With LAK, we obtain for RhV5Si2 (P-4m2) an electronic DOS in a window of about ±0.4 eV centered on the Fermi energy of 0.614 states/eV per atom. With MS2, we obtain for Cd substituting for Al (next to 8 Al and 4 W) in Ti2WAgAl8 (P4mm) (1 in 16) (remark: doubtful: a missing or small moment may come from starting with too little spin, or none) a total spin magnetic moment of the cell of 0.024 μB and a largest single-site spin moment (m_max) of 0.006 μB. Calculations on the (11-20) surface of BaCo2F6 (P-31m) (8.0 Å film) with r2SCAN yield a specific surface energy of 0.6 J/m^2. Calculations on Bi2Pd3S2 (I2_13) with r2SCAN+SOC yield an electronic DOS in a window of about ±0.4 eV centered on the Fermi energy of 0.298 states/eV per atom. Calculations on a chlorine-on-selenium substitution in Al2TeSe4 (I4/m) (1 of 16 replaced) with r2SCAN yield a total spin magnetic moment of the cell of 0.999 μB and a largest single-site spin moment (m_max) of 0.397 μB. Calculations on Sc6SiSe3S2 (C2/m) with PET-OMAD-S (machine-learned potential) yield an average volume per atom of 19 Å3/atom. With r2SCAN, we obtain for neutral interstitial copper in PbSrSe2 (R-3m) (supercell size: 28 atoms, reference: pure elements) an energy of formation of 2.3 eV. Calculations on an antimony-on-tin substitution (site 2 of 2) in Sn3Ti2Se10 (P-1) (1 of 6 replaced) with HSE06+D3(BJ) (remark: doubtful: it includes the strain energy of another functional's geometry) yield a substitution energy of 0.3 eV. Calculations on MnTa2 (I4/mmm) with PBEsol yield a c13 of 170.9 GPa, a c33 of 366.5 GPa, a c44 of 92.88 GPa, a Poisson's ratio from the Hill-averaged bulk and shear moduli of 0.316, an aggregate compressional wave velocity VP of 4.969 km/s and a vt (polycrystal) of 2.575 km/s. With LDA, we obtain for neutral interstitial hydrogen in ordered Cs0.5Na0.5C (Pbcm) (supercell size: 32 atoms, reference: pure elements) (remark: doubtful: it includes the strain energy of another functional's geometry) an energy of formation of 1.0 eV. With r2SCAN, we obtain for an aluminum-on-magnesium substitution in Pt2Mg (I4_1/amd) (1 of 8 replaced) a substitution energy of -0.5 eV. Calculations on Zr4N5 (I4/m) with HSE06 yield a calculated Eg of 0.0 eV. With HSE06, we obtain for P substituting for N (site 3 of 6) in ScAlN2 (Pm) (1 in 12) a calculated largest Eg near the Fermi energy of 1.252 eV and a calculated HOMO-LUMO energy gap ΔEHL of 1.252 eV. Calculations on a nickel-on-rhodium substitution in RhMoZrHf (F-43m) (1 of 8 replaced) with HSE06 yield an electronic DOS in a window of about ±0.4 eV centered on the Fermi energy of 0.505 states/eV per atom. With PBEsol, we obtain for O substituting for N in Ti3ZnN (P63/mmc) (1 in 6) an electronic DOS in a window of about ±0.4 eV centered on the Fermi energy of 0.467 states/eV per atom. Calculations on Sc3LaN2O3 (Cm) with MACE-MPA-0+D3(BJ) (machine-learned potential) yield an average volume per atom of 14 Å3/atom.